Computed values

At the ωB97M-V/SMD//B3LYP-D4 level, the intermediate in the aqueous cleavage of the Si-O bond of Si(OSiH3)2(OH)-OSiH3 (a cluster model of SiO2) by HO2⁻ (keeping its O-O bond) (3 further explicit waters, etchant at 1 mol/L, associative path; at this point: adduct) shows a Si-O Wiberg bond order (bond to the leaving group) of 0.66, a central Si atomic charge (IAO) of 1.84 e and an IAO charge on the leaving O of -1.02 e. At the ωB97M-V/SMD//B3LYP-D4 level, the intermediate in the aqueous cleavage of the Si-O bond of Si(CH3)(OH)2-OH (a cluster model of a low-k organosilicate) by F⁻ (3 further explicit waters, etchant at 1 mol/L, associative path; at this point: adduct) shows a Si-O Wiberg bond order (bond to the leaving group) of 0.51, a central Si atomic charge (IAO) of 1.82 e, an IAO charge on the leaving O of -0.86 e and a WBI of the newly formed Si–F bond of 0.44. At the ωB97M-V/SMD//B3LYP-D4 level, the intermediate in the aqueous cleavage of the Si-O bond of SiH(OSiH3)2-OSiH3 (a cluster model of hydrogen silsesquioxane) by OH⁻ (3 further explicit waters, etchant at 1 mol/L, associative path; at this point: adduct) shows a Si-O Wiberg bond order (bond to the leaving group) of 0.51, a central Si atomic charge (IAO) of 1.62 e and an IAO charge on the leaving O of -1.01 e. At the ωB97M-V/SMD//B3LYP-D4 level, the second transition state in the aqueous cleavage of the Si-O bond of Si(OH)3-OH by HF with H3O⁺ (3 further explicit waters, etchant at 1 mol/L, its parts already together, associative path; at this point: Si-O breaks) shows a Si-O Wiberg bond order (bond to the leaving group) of 0.23, a central Si atomic charge (IAO) of 1.96 e and an IAO charge on the leaving O of -0.73 e. At the ωB97M-V/SMD//B3LYP-D4 level, the first intermediate in the aqueous cleavage of the Si-O bond of Si(NHSiH3)2(OH)-OSiH3 (a cluster model of silicon oxynitride) by HF with H3O⁺ (3 further explicit waters, etchant at 1 mol/L, its parts already together, associative path; at this point: adduct) shows a Si-O Wiberg bond order (bond to the leaving group) of 0.67, a central Si atomic charge (IAO) of 1.84 e, an IAO charge on the leaving O of -1.01 e and a WBI of the newly formed Si–F bond of 0.47. According to ωB97M-V/SMD//B3LYP-D4, the second intermediate in the aqueous cleavage of the Si-O bond of SiF3-OAs(OH)2 (a cluster model of arsenic-doped oxide) by F⁻ (3 further explicit waters, etchant at 1 mol/L, associative path; at this point: adduct) has a Si-O Wiberg bond order (bond to the leaving group) of 0.54, a central Si atomic charge (IAO) of 1.96 e and an IAO charge on the leaving O of -0.94 e. According to ωB97M-V/SMD//B3LYP-D4, the TS2 structure for aqueous-phase Si–O scission of Si(OSiH3)F2-OSiH3 (a molecular model of SiO2) by the H2F3⁻ anion (3 further explicit waters, etchant at 1 mol/L, associative path; at this point: Si-F forms and 2 H transfers) has a Si-O Wiberg bond order (bond to the leaving group) of 0.57, a central Si atomic charge (IAO) of 1.96 e, an IAO charge on the leaving O of -1.00 e and a Wiberg bond order of the Si–F bond being formed of 0.18. According to ωB97M-V/SMD//B3LYP-D4, the first intermediate in the aqueous cleavage of the Si-O bond of Si(NH2)(OH)2-OSiH3 (a cluster model of silicon oxynitride) by acid hydrolysis with H3O⁺ (3 further explicit waters, etchant at 1 mol/L, associative path; at this point: adduct) has a Si-O Wiberg bond order (bond to the leaving group) of 0.68, a central Si atomic charge (IAO) of 1.88 e and an IAO charge on the leaving O of -1.03 e. According to ωB97M-V/SMD//B3LYP-D4, the first transition state (TS1) for OH⁻ attack on Si(OSiH3)2Cl-OSiH3 (a cluster representing SiO2) leading to Si–O bond rupture in water (3 further explicit waters, etchant at 1 mol/L, associative path; at this point: Si-O forms and H transfer) has a Si-O Wiberg bond order (bond to the leaving group) of 0.66, a central Si atomic charge (IAO) of 1.73 e, an IAO charge on the leaving O of -1.02 e and a Wiberg bond order of the Si–O bond being formed of 0.19. According to ωB97M-V/SMD//B3LYP-D4, the first transition state in the aqueous cleavage of the Si-O bond of Si(OSiH3)2(OCH3)-OSiH3 (a cluster model of SiO2) by OH⁻ (3 further explicit waters, etchant at 1 mol/L, associative path; at this point: Si-O forms) has a Si-O Wiberg bond order (bond to the leaving group) of 0.72, a central Si atomic charge (IAO) of 1.89 e, an IAO charge on the leaving O of -1.01 e and a Wiberg bond order of the Si–O bond being formed of 0.18. According to ωB97M-V/SMD//B3LYP-D4, aqueous Si(CH3)3-OSi(CH3)2(OSi(CH3)3) (before any attack on the bond shown by the dash) has a Si-O Wiberg bond order (bond to the leaving group) of 0.72, a central Si atomic charge (IAO) of 1.59 e, an IAO charge on the leaving O of -1.00 e, an E(HOMO) of -9.919 eV and a lowest virtual orbital energy εL (possibly a diffuse state) of 0.981 eV. According to ωB97M-V/SMD//B3LYP-D4, the first transition state in the aqueous cleavage of the Si-O bond of Si(CH3)(OH)2-OSiH3 (a cluster model of a low-k organosilicate) by F⁻ with NH4⁺ (3 further explicit waters, etchant at 1 mol/L, its parts already together, associative path; at this point: Si-F forms) has a Si-O Wiberg bond order (bond to the leaving group) of 0.65, a central Si atomic charge (IAO) of 1.81 e, an IAO charge on the leaving O of -1.03 e and a Wiberg bond order of the Si–F bond being formed of 0.20. At the ωB97M-V/SMD//B3LYP-D4 level, the third transition state in the aqueous cleavage of the Si-O bond of SiF2-O in the ring SiF2O(SiH2O)2 (a cluster model of strained SiO2) by water (helped by H3PO4) (3 further explicit waters, etchant at 1 mol/L, associative path; at this point: Si-O breaks and H transfer) shows a Si-O Wiberg bond order (bond to the leaving group) of 0.42, a central Si atomic charge (IAO) of 1.97 e and an IAO charge on the leaving O of -0.93 e. At the ωB97M-V/SMD//B3LYP-D4 level, the second intermediate in the aqueous cleavage of the Si-O bond of Si(OH)F2-OSiH3 (a cluster model of SiO2) by NH2OH (by its O) (3 further explicit waters, etchant at 1 mol/L, associative path; at this point: adduct) shows a Si-O Wiberg bond order (bond to the leaving group) of 0.56, a central Si atomic charge (IAO) of 1.90 e and an IAO charge on the leaving O of -1.04 e. According to ωB97M-V/SMD//B3LYP-D4, the intermediate in the aqueous cleavage of the Si-O bond of Si(OH)-O at a corner of the cage Si4O6, whose other corners bear H (a cluster model of SiO2) by F⁻ (3 further explicit waters, etchant at 1 mol/L, associative path; at this point: adduct) has a Si-O Wiberg bond order (bond to the leaving group) of 0.61, a central Si atomic charge (IAO) of 1.90 e, an IAO charge on the leaving O of -1.01 e and a WBI of the newly formed Si–F bond of 0.51. At the ωB97M-V/SMD//B3LYP-D4 level, the third intermediate in the aqueous cleavage of the Si-O bond of Si(OSiH3)2F-OSiH3 (a cluster model of SiO2) by water (helped by H3PO4) (3 further explicit waters, etchant at 1 mol/L, associative path; at this point: adduct) shows a Si-O Wiberg bond order (bond to the leaving group) of 0.37, a central Si atomic charge (IAO) of 1.93 e and an IAO charge on the leaving O of -0.85 e.